Relaxed structures from a DFT study of O on Si's site at the I3 (T2) stacking fault on (0001) in Si (P63/mmc)

They can include metastable forms, forms that only their symmetry keeps from distorting, and reference structures, such as a clean host or a free molecule. Many lattices were held, and may come from another functional. Learned potentials proposed many of the starting structures, and made any amorphous part.

A periodic cell with the fault and a point defect at one site (1 O and 239 Si atoms), relaxed in r2SCAN:
240
Lattice="11.487 -6.632 0 0 13.264 0 0 0 31.6319" pbc="T T T"
Si 9.569 -3.318 0.022
Si 3.825 -0.003 0.024
Si 7.655 -0.003 0.024
Si 11.483 -0.002 0.025
Si 1.911 3.313 0.024
Si 5.741 3.314 0.026
Si 9.57 3.313 0.022
Si 3.826 6.63 0.024
Si 7.655 6.63 0.021
Si 11.484 6.63 0.022
Si 1.912 9.945 0.022
Si 5.74 9.945 0.025
Si 5.753 -3.313 2.397
Si 9.581 -3.312 2.394
Si 0.009 0.004 2.393
Si 3.838 0.004 2.395
Si 7.669 0.005 2.395
Si 1.923 3.321 2.395
Si 5.754 3.321 2.398
Si 9.583 3.322 2.393
Si 0.009 6.638 2.397
Si 3.839 6.638 2.395
Si 7.669 6.638 2.393
Si 1.923 9.952 2.394
Si 7.67 -4.417 3.2
Si 1.924 -1.1 3.194
Si 5.755 -1.1 3.194
Si 9.584 -1.102 3.197
Si 0.01 2.215 3.194
Si 3.84 2.216 3.195
Si 7.673 2.217 3.196
Si 1.926 5.533 3.194
Si 5.757 5.535 3.196
Si 9.584 5.532 3.195
Si 0.01 8.85 3.2
Si 3.839 8.849 3.197
Si 7.684 -4.412 5.574
Si 1.935 -1.093 5.564
Si 5.768 -1.093 5.564
Si 9.597 -1.095 5.568
Si 0.021 2.222 5.564
Si 3.851 2.223 5.566
Si 7.689 2.228 5.568
Si 1.938 5.541 5.564
Si 5.774 5.545 5.568
Si 9.598 5.541 5.566
Si 0.022 8.86 5.574
Si 3.851 8.858 5.568
Si 5.769 -3.303 6.366
Si 9.599 -3.304 6.374
Si 0.024 0.014 6.371
Si 3.851 0.01 6.362
Si 7.684 0.015 6.364
Si 1.934 3.33 6.362
Si 5.772 3.332 6.355
Si 9.6 3.34 6.384
Si 0.024 6.647 6.366
Si 3.855 6.646 6.364
Si 7.692 6.643 6.384
Si 1.938 9.964 6.374
Si 5.778 -3.294 8.735
Si 9.613 -3.302 8.747
Si 0.038 0.023 8.742
Si 3.86 0.017 8.731
Si 7.699 0.023 8.732
Si 1.944 3.336 8.731
Si 5.79 3.344 8.719
Si 0.036 6.652 8.735
Si 3.868 6.657 8.732
Si 1.946 9.978 8.747
Si 9.616 3.358 8.762
Si 7.715 6.65 8.762
Si 7.692 -4.397 9.543
Si 5.781 -1.079 9.528
Si 9.611 -1.088 9.536
Si 3.875 2.238 9.494
Si 7.701 2.237 9.53
Si 1.955 5.548 9.528
Si 5.787 5.552 9.53
Si 0.037 8.861 9.543
Si 3.862 8.868 9.535
Si 1.945 -1.074 9.558
Si 0.042 2.223 9.558
Si 9.638 5.565 9.61
Si 3.889 2.247 11.846
Si 7.698 -4.391 11.913
Si 1.96 -1.059 11.938
Si 5.797 -1.07 11.897
Si 9.621 -1.087 11.906
Si 0.061 2.23 11.938
Si 7.711 2.25 11.897
Si 1.97 5.559 11.897
Si 5.802 5.556 11.897
Si 0.044 8.865 11.914
Si 3.867 8.879 11.906
Si 9.692 5.598 12.018
Si 5.779 -3.276 12.7
Si 9.618 -3.299 12.707
Si 7.709 0.033 12.689
Si 3.885 0.056 12.675
Si 1.99 3.339 12.675
Si 5.791 3.345 12.683
Si 9.625 3.35 12.711
Si 0.05 6.646 12.7
Si 3.882 6.663 12.69
Si 7.712 6.663 12.711
Si 1.95 9.982 12.707
Si 0.141 0.083 12.912
Si 5.725 -3.224 15.046
Si 7.682 0.017 15.035
Si 3.791 0.255 14.996
Si 2.114 3.16 14.996
Si 5.816 3.361 15.032
Si 0.068 6.575 15.046
Si 3.853 6.649 15.035
Si 9.613 -3.305 15.056
Si 9.606 3.307 15.055
Si 7.664 6.671 15.055
Si 1.941 9.983 15.056
Si 0.075 0.047 15.369
Si 7.682 -2.188 15.837
Si 3.788 -2.035 15.808
Si 9.615 1.074 15.839
Si 5.772 1.158 15.819
Si 0.13 4.303 15.808
Si 3.886 4.425 15.819
Si 7.704 4.451 15.846
Si 1.944 7.752 15.837
Si 5.735 7.795 15.839
Si 9.554 -5.502 15.887
Si 0.009 11.03 15.888
O 1.201 0.698 16.45
Si 1.672 0.969 18.05
Si 7.627 -2.227 18.206
Si 11.464 -2.235 18.175
Si 5.69 1.095 18.182
Si 9.529 1.071 18.205
Si 3.791 4.385 18.182
Si 7.628 4.407 18.214
Si 1.883 7.724 18.206
Si 5.69 7.722 18.205
Si 3.793 11.05 18.174
Si 11.437 4.368 18.251
Si 9.499 7.726 18.251
Si 3.713 0.011 18.882
Si 1.864 3.215 18.882
Si 9.545 -3.321 19.005
Si 7.601 -0.018 18.992
Si 11.453 -0.025 18.984
Si 5.707 3.298 18.992
Si 9.521 3.272 19.017
Si 3.782 6.597 18.992
Si 7.592 6.615 19.017
Si 1.893 9.932 19.005
Si 5.702 9.936 18.984
Si 11.364 6.565 19.089
Si 3.752 0.002 21.271
Si 7.611 -0.02 21.342
Si 11.451 -0.027 21.337
Si 1.876 3.252 21.272
Si 5.708 3.298 21.344
Si 3.787 6.604 21.342
Si 5.7 9.933 21.337
Si 9.539 -3.327 21.353
Si 9.531 3.285 21.364
Si 7.608 6.615 21.364
Si 11.423 6.598 21.412
Si 1.886 9.929 21.353
Si 11.452 -4.439 22.143
Si 5.674 -1.11 22.101
Si 9.531 -1.118 22.142
Si 3.788 2.189 22.121
Si 7.615 2.186 22.149
Si 11.458 2.185 22.14
Si 1.874 5.472 22.102
Si 5.698 5.505 22.149
Si 3.795 8.817 22.142
Si 7.619 8.834 22.14
Si 1.879 12.141 22.143
Si 9.509 5.493 22.173
Si 11.461 -4.434 24.514
Si 5.701 -1.115 24.486
Si 9.541 -1.117 24.513
Si 3.797 2.193 24.498
Si 7.626 2.193 24.518
Si 11.462 2.193 24.512
Si 1.884 5.496 24.486
Si 5.712 5.509 24.518
Si 9.534 5.505 24.536
Si 3.803 8.822 24.512
Si 7.629 8.831 24.512
Si 1.89 12.144 24.514
Si 9.545 -3.328 25.311
Si 3.8 -0.012 25.312
Si 7.62 -0.019 25.306
Si 11.464 -0.02 25.304
Si 1.889 3.298 25.312
Si 5.71 3.298 25.312
Si 9.545 3.292 25.321
Si 3.793 6.61 25.306
Si 7.623 6.621 25.32
Si 11.458 6.616 25.311
Si 1.89 9.932 25.311
Si 5.714 9.94 25.304
Si 9.555 -3.326 27.682
Si 3.812 -0.009 27.683
Si 7.636 -0.013 27.678
Si 11.472 -0.013 27.677
Si 1.899 3.306 27.683
Si 5.724 3.305 27.683
Si 9.555 3.302 27.688
Si 3.807 6.619 27.678
Si 7.637 6.624 27.688
Si 11.47 6.622 27.682
Si 1.897 9.938 27.682
Si 5.725 9.941 27.677
Si 11.471 -4.43 28.483
Si 5.726 -1.115 28.485
Si 9.556 -1.114 28.479
Si 3.813 2.201 28.486
Si 7.64 2.198 28.483
Si 11.473 2.198 28.483
Si 1.898 5.516 28.485
Si 5.724 5.517 28.483
Si 9.556 5.517 28.482
Si 3.814 8.832 28.479
Si 7.64 8.837 28.483
Si 1.899 12.15 28.483
Si 11.482 -4.424 30.854
Si 5.739 -1.109 30.856
Si 9.568 -1.107 30.852
Si 3.825 2.208 30.857
Si 7.653 2.207 30.855
Si 11.484 2.206 30.853
Si 1.91 5.524 30.856
Si 5.738 5.523 30.855
Si 9.568 5.524 30.853
Si 3.826 8.839 30.852
Si 7.653 8.841 30.853
Si 1.91 12.155 30.854

A periodic cell with the fault and a point defect at one site (1 O and 239 Si atoms), relaxed in r2SCAN:
240
Lattice="11.487 -6.632 0 0 13.264 0 0 0 31.6319" pbc="T T T"
Si 9.572 -3.329 0.025
Si 3.829 -0.011 0.028
Si 7.659 -0.015 0.031
Si 1.915 3.303 0.025
Si 5.742 3.303 0.03
Si 9.572 3.303 0.026
Si 0 6.615 0.031
Si 3.827 6.617 0.031
Si 7.657 6.621 0.028
Si 1.915 9.935 0.026
Si 5.745 9.935 0.03
Si 0 13.252 0.026
Si 9.572 -3.341 2.395
Si 3.828 -0.022 2.399
Si 7.66 -0.03 2.403
Si 1.914 3.291 2.395
Si 5.739 3.289 2.403
Si 9.571 3.289 2.395
Si 0 6.598 2.404
Si 3.827 6.602 2.403
Si 7.658 6.61 2.399
Si 1.916 9.921 2.395
Si 5.747 9.921 2.402
Si 0 13.24 2.396
Si 5.741 -1.132 3.2
Si 9.572 -1.139 3.212
Si 0 2.188 3.193
Si 3.822 2.186 3.209
Si 7.656 2.182 3.196
Si 1.915 5.493 3.212
Si 5.746 5.501 3.2
Si 9.572 5.499 3.193
Si 0 8.811 3.188
Si 3.831 8.814 3.196
Si 7.664 8.818 3.209
Si 1.915 12.132 3.193
Si 9.573 -1.16 5.589
Si 5.74 -1.143 5.57
Si 0 2.179 5.561
Si 3.815 2.177 5.584
Si 7.655 2.168 5.565
Si 1.913 5.473 5.589
Si 5.746 5.489 5.57
Si 9.573 5.489 5.562
Si 0 8.797 5.553
Si 3.832 8.8 5.565
Si 7.671 8.809 5.584
Si 1.914 12.121 5.562
Si 9.575 3.272 6.35
Si 1.911 9.904 6.35
Si 9.59 -3.37 6.418
Si 3.824 -0.038 6.373
Si 7.657 -0.043 6.37
Si 1.896 3.262 6.418
Si 5.74 3.277 6.366
Si -0.001 6.59 6.369
Si 3.83 6.589 6.371
Si 7.662 6.594 6.372
Si 5.746 9.909 6.366
Si -0.001 13.237 6.35
Si 7.652 -0.06 8.739
Si 3.814 -0.04 8.744
Si 9.575 3.249 8.713
Si 5.741 3.271 8.733
Si -0.001 6.574 8.737
Si 3.833 6.572 8.739
Si 7.671 6.592 8.744
Si 1.91 9.881 8.713
Si 5.744 9.903 8.733
Si -0.001 13.207 8.709
Si 9.618 -3.403 8.812
Si 1.867 3.229 8.812
Si 5.726 -1.152 9.538
Si 9.573 -1.165 9.54
Si 3.826 2.172 9.547
Si 7.655 2.158 9.521
Si 1.912 5.467 9.54
Si 5.76 5.48 9.538
Si 9.588 5.45 9.511
Si -0.001 8.782 9.525
Si 3.83 8.79 9.521
Si 7.659 8.803 9.547
Si 1.897 12.083 9.511
Si -0.001 2.063 9.74
Si 9.798 5.449 11.84
Si 1.688 12.081 11.84
Si 5.656 -1.124 11.904
Si 9.55 -1.122 11.903
Si 3.82 2.179 11.914
Si 7.654 2.191 11.884
Si 1.934 5.512 11.903
Si 5.831 5.508 11.904
Si -0.001 8.775 11.893
Si 3.832 8.824 11.883
Si 7.666 8.81 11.914
Si -0.001 2.128 12.224
Si 9.54 -3.306 12.736
Si 3.654 -0.042 12.674
Si 7.609 -0.015 12.689
Si 1.945 3.327 12.735
Si 5.749 3.296 12.695
Si 9.589 3.282 12.666
Si -0.001 6.591 12.7
Si 3.877 6.62 12.689
Si 7.832 6.589 12.674
Si 1.896 9.914 12.666
Si 5.738 9.928 12.695
O 0 0.833 13.309
Si 0 0.295 14.908
Si 5.742 -3.278 15.043
Si 3.803 0.024 15.024
Si 7.65 0.056 15.038
Si 5.743 3.354 15.043
Si 9.588 3.367 15.009
Si -0.001 6.655 15.045
Si 3.835 6.689 15.038
Si 7.682 6.656 15.025
Si 1.897 9.999 15.009
Si 9.534 -3.248 15.079
Si 1.951 3.384 15.079
Si -0.001 11.236 15.652
Si 3.817 -2.182 15.824
Si 5.723 1.141 15.819
Si 9.582 1.157 15.822
Si -0.001 4.453 15.849
Si 7.668 4.45 15.824
Si 1.902 7.789 15.822
Si 5.762 7.773 15.819
Si 9.544 -5.454 15.865
Si 7.633 -2.141 15.856
Si 1.941 1.178 15.865
Si 3.852 4.492 15.855
Si -0.001 11.147 18.084
Si 9.57 -5.484 18.226
Si 3.826 -2.179 18.196
Si 7.649 -2.163 18.22
Si 1.916 1.148 18.226
Si 5.734 1.14 18.196
Si 9.575 1.149 18.194
Si -0.001 4.457 18.218
Si 3.836 4.469 18.22
Si 7.66 4.453 18.196
Si 1.91 7.781 18.194
Si 5.752 7.772 18.196
Si 5.739 -3.282 18.999
Si 9.566 -3.272 19.01
Si 0 0.043 18.998
Si 3.829 0.029 19.002
Si 7.656 0.05 18.999
Si 5.746 3.35 18.999
Si 1.921 3.36 19.009
Si 9.599 3.373 18.953
Si -0.001 6.672 18.996
Si 3.83 6.682 18.999
Si 7.657 6.661 19.002
Si 1.887 10.005 18.953
Si 5.739 -3.287 21.35
Si 7.658 0.037 21.35
Si 5.746 3.346 21.35
Si 9.587 3.356 21.319
Si -0.001 6.665 21.348
Si 3.827 6.669 21.35
Si 1.898 9.988 21.319
Si 9.568 -3.284 21.358
Si -0.001 0.029 21.35
Si 3.829 0.028 21.352
Si 1.917 3.348 21.358
Si 7.656 6.66 21.352
Si 7.654 -4.394 22.147
Si 1.913 -1.077 22.143
Si 5.745 -1.075 22.145
Si 9.571 -1.072 22.146
Si -0.001 2.241 22.145
Si 3.832 2.238 22.147
Si 7.67 2.25 22.133
Si 1.914 5.56 22.146
Si 5.74 5.557 22.145
Si 9.573 5.555 22.144
Si -0.001 8.876 22.139
Si 3.815 8.882 22.133
Si 7.656 -4.405 24.518
Si 1.914 -1.089 24.516
Si 5.745 -1.087 24.517
Si 9.572 -1.086 24.517
Si 0 2.228 24.517
Si 3.831 2.227 24.518
Si 7.663 2.233 24.509
Si 1.914 5.546 24.517
Si 5.741 5.545 24.517
Si 9.573 5.543 24.516
Si 0 8.863 24.512
Si 3.823 8.865 24.509
Si 5.74 -3.3 25.314
Si 9.571 -3.299 25.316
Si 0 0.016 25.316
Si 3.829 0.015 25.317
Si 7.658 0.02 25.314
Si 1.915 3.333 25.316
Si 5.746 3.332 25.315
Si 9.574 3.333 25.319
Si 7.657 6.647 25.317
Si 0 6.651 25.315
Si 3.828 6.652 25.314
Si 1.912 9.965 25.319
Si 5.741 -3.312 27.686
Si 9.572 -3.312 27.686
Si 0 0.003 27.686
Si 3.829 0.003 27.687
Si 7.657 0.005 27.686
Si 1.914 3.32 27.686
Si 5.745 3.319 27.686
Si 9.573 3.319 27.689
Si -0.001 6.636 27.686
Si 3.829 6.637 27.686
Si 7.657 6.635 27.687
Si 1.914 9.951 27.689
Si 7.657 -4.419 28.486
Si 1.914 -1.103 28.488
Si 5.744 -1.103 28.488
Si 9.572 -1.102 28.486
Si 0 2.213 28.486
Si 3.83 2.213 28.486
Si 7.658 2.213 28.49
Si 1.914 5.53 28.486
Si 5.743 5.529 28.488
Si 9.572 5.529 28.488
Si 0 8.844 28.491
Si 3.829 8.845 28.49
Si 5.744 -1.117 30.86
Si 9.573 -1.117 30.857
Si 0 2.2 30.857
Si 3.83 2.2 30.857
Si 7.657 2.198 30.861
Si 1.914 5.515 30.857
Si 5.743 5.515 30.86
Si 9.572 5.516 30.858
Si 0 8.828 30.862
Si 3.83 8.83 30.861
Si 7.658 8.832 30.856
Si 1.915 12.148 30.858

A periodic cell with the fault and a point defect at one site (1 O and 239 Si atoms), relaxed in r2SCAN:
240
Lattice="11.487 -6.632 0 0 13.264 0 0 0 31.6319" pbc="T T T"
Si 5.698 -3.287 0.036
Si 9.505 -3.287 0.017
Si 11.466 0.012 0.025
Si 7.669 0.075 0.021
Si 1.778 3.144 0.007
Si 5.725 3.331 0.025
Si 9.655 3.524 0.007
Si 3.772 6.588 0.021
Si 7.601 6.679 0.017
Si 3.825 0.015 0.074
Si 1.902 9.947 0.074
Si 0.203 -0.117 2.22
Si 9.613 -3.359 2.377
Si 5.77 -3.331 2.4
Si 3.9 -0.016 2.43
Si 7.716 -0.017 2.387
Si 1.935 3.282 2.367
Si 5.775 3.295 2.391
Si 9.613 3.317 2.367
Si 0.035 6.617 2.391
Si 3.874 6.592 2.387
Si 7.717 6.62 2.377
Si 1.964 9.896 2.43
Si 0.052 2.103 3.095
Si 9.693 5.536 3.095
Si 7.691 -4.439 3.183
Si 2.008 -1.158 3.228
Si 5.81 -1.122 3.202
Si 9.626 -1.143 3.184
Si 3.858 2.2 3.195
Si 7.703 2.198 3.175
Si 1.949 5.496 3.175
Si 5.804 5.502 3.184
Si 0.025 8.825 3.195
Si 3.877 8.795 3.202
Si 0.037 2.159 5.498
Si 7.697 2.196 5.547
Si 1.947 5.501 5.547
Si 9.636 5.521 5.498
Si 7.689 -4.439 5.55
Si 1.962 -1.133 5.588
Si 5.788 -1.123 5.568
Si 9.611 -1.131 5.552
Si 3.862 2.197 5.561
Si 5.785 5.507 5.552
Si 0.029 8.821 5.561
Si 3.867 8.813 5.567
Si 9.618 -3.35 6.329
Si 1.933 3.287 6.335
Si 9.606 3.315 6.336
Si 7.71 6.609 6.329
Si 5.778 -3.336 6.362
Si 0.041 -0.024 6.354
Si 3.873 -0.015 6.364
Si 7.702 -0.016 6.356
Si 5.781 3.298 6.353
Si 0.035 6.609 6.353
Si 3.864 6.602 6.356
Si 1.949 9.917 6.364
Si 5.771 -3.333 8.729
Si 9.605 -3.337 8.707
Si 0.027 -0.016 8.723
Si 3.86 -0.015 8.731
Si 7.689 -0.014 8.724
Si 1.933 3.295 8.711
Si 5.771 3.299 8.722
Si 9.6 3.309 8.711
Si 0.028 6.615 8.722
Si 3.856 6.611 8.724
Si 7.692 6.613 8.707
Si 1.942 9.928 8.731
Si 7.689 -4.44 9.513
Si 1.941 -1.121 9.524
Si 5.774 -1.12 9.526
Si 9.601 -1.126 9.517
Si 0.025 2.193 9.523
Si 3.852 2.199 9.52
Si 7.688 2.199 9.519
Si 1.939 5.506 9.519
Si 5.775 5.512 9.517
Si 9.6 5.513 9.523
Si 0.021 8.828 9.52
Si 3.857 8.823 9.526
Si 7.676 -4.433 11.888
Si 1.93 -1.115 11.895
Si 5.76 -1.115 11.897
Si 9.588 -1.118 11.89
Si 0.015 2.201 11.895
Si 3.843 2.203 11.893
Si 7.675 2.202 11.892
Si 1.93 5.515 11.892
Si 5.762 5.518 11.89
Si 9.588 5.517 11.895
Si 0.013 8.833 11.893
Si 3.845 8.832 11.897
Si 5.76 -3.327 12.688
Si 9.586 -3.326 12.69
Si 0.014 -0.009 12.691
Si 3.843 -0.008 12.689
Si 7.674 -0.009 12.688
Si 1.928 3.307 12.692
Si 5.758 3.308 12.687
Si 9.586 3.307 12.692
Si 0.013 6.622 12.687
Si 3.844 6.621 12.688
Si 7.673 6.623 12.69
Si 1.927 9.938 12.689
Si 5.75 -3.32 15.041
Si 9.577 -3.319 15.044
Si 0.005 -0.003 15.044
Si 3.834 -0.002 15.041
Si 7.664 -0.003 15.042
Si 1.92 3.313 15.044
Si 5.749 3.313 15.041
Si 9.577 3.313 15.044
Si 0.005 6.628 15.041
Si 3.834 6.628 15.041
Si 7.663 6.629 15.044
Si 1.919 9.944 15.041
Si 9.576 -5.529 15.839
Si 3.833 -2.213 15.834
Si 7.661 -2.213 15.839
Si 1.918 1.103 15.838
Si 5.748 1.103 15.836
Si 9.576 1.102 15.839
Si 0.004 4.419 15.839
Si 3.833 4.419 15.839
Si 7.661 4.419 15.839
Si 1.918 7.734 15.836
Si 5.746 7.735 15.839
Si 0.004 11.05 15.838
Si 9.564 -5.522 18.212
Si 3.82 -2.206 18.208
Si 7.648 -2.206 18.213
Si 11.48 -2.205 18.213
Si 1.907 1.11 18.212
Si 5.735 1.11 18.209
Si 9.564 1.109 18.213
Si 3.822 4.427 18.213
Si 7.65 4.425 18.213
Si 11.479 4.425 18.212
Si 1.906 7.742 18.209
Si 5.734 7.743 18.213
Si 11.478 -6.627 19.006
Si 5.731 -3.309 19.01
Si 9.563 -3.31 19.006
Si 3.821 0.005 19.005
Si 7.647 0.005 19.009
Si 11.479 0.007 19.009
Si 1.907 3.321 19.008
Si 5.734 3.32 19.009
Si 9.564 3.32 19.008
Si 3.819 6.64 19.009
Si 7.648 6.637 19.006
Si 1.906 9.953 19.005
Si 11.469 -6.621 21.358
Si 5.719 -3.301 21.364
Si 9.554 -3.303 21.357
Si 3.811 0.011 21.358
Si 7.635 0.012 21.362
Si 11.47 0.014 21.362
Si 1.898 3.325 21.361
Si 5.723 3.325 21.362
Si 9.557 3.326 21.361
Si 3.808 6.647 21.362
Si 7.637 6.642 21.357
Si 1.897 9.959 21.358
Si 7.635 -4.407 22.146
Si 11.467 -4.409 22.152
Si 1.898 -1.095 22.151
Si 5.72 -1.09 22.167
Si 9.552 -1.09 22.152
Si 3.809 2.217 22.163
Si 7.64 2.224 22.156
Si 11.472 2.226 22.163
Si 1.895 5.537 22.156
Si 5.721 5.538 22.152
Si 9.553 5.539 22.152
Si 3.805 8.857 22.167
Si 7.623 -4.399 24.514
Si 11.459 -4.403 24.523
Si 1.89 -1.089 24.522
Si 5.704 -1.081 24.544
Si 9.541 -1.081 24.523
Si 3.799 2.218 24.538
Si 7.631 2.23 24.527
Si 11.468 2.236 24.538
Si 1.886 5.544 24.527
Si 5.708 5.544 24.523
Si 9.544 5.545 24.523
Si 3.79 8.868 24.544
Si 11.465 -6.618 25.314
Si 5.711 -3.296 25.329
Si 9.537 -3.294 25.308
Si 7.625 0.022 25.331
Si 11.458 0.02 25.325
Si 1.886 3.332 25.326
Si 5.713 3.333 25.325
Si 9.546 3.336 25.326
Si 3.795 6.652 25.331
Si 7.623 6.655 25.308
Si 3.781 0.012 25.366
Si 1.882 9.986 25.366
Si 11.455 -6.612 27.679
Si 5.702 -3.29 27.698
Si 9.524 -3.287 27.671
Si 7.616 0.031 27.702
Si 11.455 0.022 27.693
Si 1.885 3.332 27.695
Si 5.711 3.336 27.693
Si 9.546 3.338 27.695
Si 3.784 6.656 27.702
Si 7.611 6.663 27.671
Si 3.755 0.007 27.755
Si 1.874 10.012 27.754
Si 7.616 -4.395 28.485
Si 11.436 -4.395 28.454
Si 5.702 -1.08 28.505
Si 9.536 -1.08 28.483
Si 3.801 2.227 28.503
Si 7.631 2.245 28.498
Si 11.46 2.23 28.503
Si 1.874 5.536 28.498
Si 5.706 5.549 28.484
Si 9.527 5.562 28.455
Si 3.789 8.87 28.505
Si 1.826 -1.052 28.663
Si 11.24 -4.603 30.791
Si 9.551 -1.078 30.849
Si 5.711 5.534 30.849
Si 9.609 5.836 30.793
Si 7.587 -4.378 30.853
Si 5.735 -1.068 30.869
Si 3.799 2.208 30.869
Si 11.476 2.242 30.869
Si 7.705 2.331 30.865
Si 1.835 5.43 30.865
Si 3.794 8.836 30.869
O 10.726 -6.189 31.074
Si 1.841 -1.061 31.108
